{"formula": "tetragonal AuCuHg₂", "sg": "#123", "xc": "rev-vdW-DF2", "D(E) averaged from about 0.4 eV below to about 0.4 eV above EF [states/eV per atom]": 0.305, "highest phonon frequency at q = 0 for the cell used in the calculation [1/cm]": 152.3}
{"formula": "CdHgBi2As2", "sg": "Pm", "xc": "r²SCAN", "D(E) averaged from about 0.4 eV below to about 0.4 eV above EF [states/eV per atom]": 0.323, "highest phonon frequency at q = 0 for the cell used in the calculation [1/cm]": 161.2, "HgBiAs–CdBiAs mixing energy (P3m1 endmembers as reference) [meV/atom]": 7.247}
{"formula": "3R-niobium disulfide", "xc": "r2SCAN+D3(BJ)", "D(E) averaged from about 0.4 eV below to about 0.4 eV above EF [states/eV per atom]": 0.695, "highest phonon frequency at q = 0 for the cell used in the calculation [1/cm]": 392.7}
{"formula": "monoclinic NPY₁₀", "sg": "#10", "case": "(001) biaxial strain, ε = +3%", "xc": "HISS", "D(E) averaged from about 0.4 eV below to about 0.4 eV above EF [states/eV per atom]": 1.036, "E_strain [meV/atom]": 20.62, "average of the two in-plane principal stresses (tension taken as positive) [GPa]": 3.457}
{"formula": "tetragonal Ag₆AuLiPt₄", "sg": "#139", "xc": "HSE", "remark": "doubtful", "D(E) averaged from about 0.4 eV below to about 0.4 eV above EF [states/eV per atom]": 0.279}
{"formula": "orthorhombic MoTe₈TiW₂", "sg": "#25", "xc": "MS-B86bl", "D(E) averaged from about 0.4 eV below to about 0.4 eV above EF [states/eV per atom]": 0.448}
{"formula": "monoclinic Ga₃GeMg₆Si₂", "sg": "#5", "case": "(001) biaxial strain, ε = -2.4%", "xc": "r2SCAN+SOC", "D(E) averaged from about 0.4 eV below to about 0.4 eV above EF [states/eV per atom]": 0.176, "E_strain [meV/atom]": 10.54, "average of the two in-plane principal stresses (tension taken as positive) [GPa]": -3.597}
{"formula": "trigonal ordered SnS₀.₅Te₁.₅", "sg": "#164", "xc": "DFT-LDA", "D(E) averaged from about 0.4 eV below to about 0.4 eV above EF [states/eV per atom]": 0.561}
{"formula": "TiSe", "sg": "P63/mmc", "xc": "TM", "D(E) averaged from about 0.4 eV below to about 0.4 eV above EF [states/eV per atom]": 0.582}
{"formula": "Ca3YLu2Ni6", "sg": "Cmmm", "xc": "vdW-DF-cx", "D(E) averaged from about 0.4 eV below to about 0.4 eV above EF [states/eV per atom]": 0.617}
{"formula": "monoclinic CSi₅", "sg": "#8", "xc": "r2SCAN+SOC", "D(E) averaged from about 0.4 eV below to about 0.4 eV above EF [states/eV per atom]": 0.087}
{"formula": "orthorhombic ordered YCo₂Si₀.₅Ge₀.₅As", "sg": "#38", "xc": "r²SCAN", "D(E) averaged from about 0.4 eV below to about 0.4 eV above EF [states/eV per atom]": 0.490, "spin polarisation near the Fermi level [%]": 2.18, "highest phonon frequency at q = 0 for the cell used in the calculation [1/cm]": 388.2, "largest on-site spin moment [μ_B]": 0.839, "YCo₂SiAs–YCo₂GeAs mixing energy (I4mm endmembers as reference) [meV/atom]": -0.570}
{"formula": "monoclinic Al₂NbRhRu₂", "sg": "#10", "xc": "GGA-PBEsol", "D(E) averaged from about 0.4 eV below to about 0.4 eV above EF [states/eV per atom]": 0.251, "highest phonon frequency at q = 0 for the cell used in the calculation [1/cm]": 340.2}
{"formula": "triclinic AsCdGePSn", "sg": "#1", "xc": "GGA-PBEsol", "D(E) averaged from about 0.4 eV below to about 0.4 eV above EF [states/eV per atom]": 0.132}
{"formula": "tetragonal AlBa₂Ga₂Si", "sg": "#115", "xc": "vdW-DF2", "D(E) averaged from about 0.4 eV below to about 0.4 eV above EF [states/eV per atom]": 0.409}
{"formula": "VMoSi4C6", "sg": "P3m1", "xc": "r2SCAN+SOC", "D(E) averaged from about 0.4 eV below to about 0.4 eV above EF [states/eV per atom]": 0.322}